HSE06 hybrid DFT run on triclinic Y2Mg7S10 (P-1) finished: E_f = -1.75 eV/atom
r²SCAN+rVV10 run on monoclinic Cd2AsCl2 (P21/c) finished: E_f = -0.91 eV/atom
r²SCAN+rVV10 run on rhombohedral Li11Bi2I5 (R3m) finished: E_f = -1.00 eV/atom
r2SCAN meta-GGA run on cubic LiCuBe4 (F-43m) finished: E_f = -0.07 eV/atom
r2SCAN meta-GGA run on monoclinic BaCu2Ge2 (C2/m) finished: E_f = -0.34 eV/atom
r2SCAN meta-GGA run on tetragonal TlV2O5 (P4/n) finished: E_f = -2.30 eV/atom
r²SCAN+rVV10 run on monoclinic Ni8PbBi (Cm) finished: E_f = 0.08 eV/atom
r²SCAN+rVV10 run on hexagonal EuMgPBr (P63mc) finished: E_f = -1.51 eV/atom